Calculated properties

* VTaO4 [I4_1md]: r²SCAN+U shear modulus μ 105.1 GPa, modulus of elasticity 274 GPa
* Cu5NiAl6Se12 [Pmm2]: r²SCAN shear modulus μ 30 GPa, modulus of elasticity 80 GPa
* FeS2C2N2 [C2/m]: r²SCAN+rVV10 shear modulus μ 13 GPa, modulus of elasticity 34 GPa
* Bi2PdCo2 [I4/mmm]: r²SCAN shear modulus μ 22 GPa, modulus of elasticity 61 GPa
* GaIr2Mn7 [I4_1/amd]: r²SCAN shear modulus μ 76 GPa, modulus of elasticity 186 GPa
* Re2Si [Pnma]: r²SCAN shear modulus μ 180 GPa, modulus of elasticity 454 GPa
* Ga3Cr2Ti3O [P6_3/mcm]: r²SCAN shear modulus μ 111 GPa, modulus of elasticity 261 GPa
* CoFeIn2AlO7 [P63mc]: r²SCAN+U shear modulus μ 69 GPa, modulus of elasticity 184 GPa
* VBi2RbO6 [Cc]: r²SCAN+rVV10 shear modulus μ 24 GPa, modulus of elasticity 61 GPa
* VNi9In2 [P4/mmm]: r²SCAN shear modulus μ 70 GPa, modulus of elasticity 185 GPa
* Fe6NiRh4Ga [I-4m2]: r²SCAN shear modulus μ 91 GPa, modulus of elasticity 238 GPa
* VTcO4 [I41md]: r²SCAN+U shear modulus μ 114.3 GPa, modulus of elasticity 298 GPa